1. YAu4Ag2 (space group I4/mmm), -1% biaxial strain in the (001) plane: DFT-r2SCAN strain normal to the (001) plane 1.033 %
2. Ag2Au2Ti7Zr (space group I4mm, tetragonal), +2.25% biaxial strain parallel to (001): DFT-r2SCAN strain normal to the (001) plane -3.116 %
3. Mg2Ti2Ir2InAl (space group P-4m2), -1% biaxial strain in the (001) plane: DFT-HSE06 strain normal to the (001) plane 1.465 %
4. RuO2 (space group P42/mnm), -3% biaxial strain in the (001) plane: DFT-r2SCAN strain normal to the (001) plane 2.155 %
5. Cu3SbTe4 (space group I-42m, tetragonal), +3% biaxial strain parallel to (001): DFT-r2SCAN strain normal to the (001) plane -3.683 %
6. CdHfF6 (space group P4/mmm), -0.75% biaxial strain in the (001) plane: DFT-r2SCAN strain normal to the (001) plane 0.160 %
7. Sn2Ag3Ni3 (space group P4mm, tetragonal), -3.6% biaxial strain parallel to (001): DFT-r2SCAN strain normal to the (001) plane 7.138 %
8. Co7Cr (space group P4/mmm, tetragonal), -1.5% biaxial strain parallel to (001): DFT-PBEsol (remark: doubtful) strain normal to the (001) plane 1.678 %
9. WGe2 (space group I4/mmm), +3.6% biaxial strain in the (001) plane: DFT-r2SCAN strain normal to the (001) plane -1.379 %
10. Zr3Ru2Pt (space group P4/mmm), +2% biaxial strain in the (001) plane: DFT-r2SCAN strain normal to the (001) plane -2.761 %
11. Hf2OCl5 (space group I4/mmm, tetragonal), +2% biaxial strain parallel to (001): DFT-r2SCAN strain normal to the (001) plane -0.487 %
12. Zn5Cu4 (space group I4/mmm, tetragonal), +2% biaxial strain parallel to (001): DFT-r2SCAN strain normal to the (001) plane -3.146 %
13. InHg2LiSe2S2 (space group P-4, tetragonal), +2% biaxial strain parallel to (001): DFT-r2SCAN strain normal to the (001) plane -2.838 %
14. Co8RhPt (space group P4/m, tetragonal), +1% biaxial strain parallel to (001): DFT-r2SCAN strain normal to the (001) plane -1.311 %
15. Al4InAs4Sb (space group I-4m2, tetragonal), +1.6% biaxial strain parallel to (001): DFT-HSE06 strain normal to the (001) plane -1.599 %
16. BaCuTe2 (space group P4/nmm), +1% biaxial strain in the (001) plane: DFT-r2SCAN strain normal to the (001) plane -0.658 %
17. MoTa7 (space group I4/mmm, tetragonal), +0.5% biaxial strain parallel to (001): DFT-r2SCAN strain normal to the (001) plane -0.603 %
18. β-beryllia, -1% biaxial strain parallel to (001): DFT-PBEsol strain normal to the (001) plane 0.530 %
19. ZnCu6Ni (space group P4/mmm, tetragonal), -1.5% biaxial strain parallel to (001): DFT-r2SCAN strain normal to the (001) plane 2.143 %
20. GaNi3Co4 (space group I4/mmm, tetragonal), -0.5% biaxial strain parallel to (001): DFT-PBEsol strain normal to the (001) plane 0.611 %
21. Ni3CoHf4Ge4 (space group I-42m, tetragonal), +1% biaxial strain parallel to (001): DFT-r2SCAN strain normal to the (001) plane -0.757 %
22. BiZnSrF (space group P4/nmm, tetragonal), +1.5% biaxial strain parallel to (001): DFT-r2SCAN strain normal to the (001) plane -1.758 %
23. ordered Hf0.5Ti0.5Rh3 (space group P4/mmm, tetragonal), -1.2% biaxial strain parallel to (001): DFT-r2SCAN strain normal to the (001) plane 1.220 %
24. VInCd2As4 (space group I-4, tetragonal), -0.75% biaxial strain parallel to (001): DFT-r2SCAN strain normal to the (001) plane 1.054 %